Computed values

1. LiSr3TcO6 (space group R-3c): r²SCAN me* in the ab plane 32 m0, me* along c 9.0 m0